DFT results

bixbyite In2O3, Fe_In defect, charge +1, spin 2, on the In site with 6 O at a mean 2.19 Å, about C2 symmetry, nucleus: In with 6 O at 2.12 to 2.39 Å, 3.85 Å from the atom with the most spin, mean of 2 alike / PBEsol on HSE06 geometries / indium-115 quadrupole coupling constant eQV_zz/h 241 MHz / N↑ − N↓ in the atom's Voronoi cell 0.004 electrons
InGaZnO4 (space group P2/m), (N_O–V_In) defect complex, Ga and Zn ordered in rows, charge 0, spin 1, on the In site with 6 O at a mean 2.19 Å and the O site with 1 Ga and 3 In at a mean 2.15 Å, about C1 symmetry, nucleus: In with 5 O at 2.10 to 2.24 Å and 1 N at 2.36 Å, 2.36 Å from the atom with the most spin / PBEsol on HSE06 geometries / indium-115 quadrupole coupling constant eQV_zz/h 173 MHz / N↑ − N↓ in the atom's Voronoi cell 0.046 electrons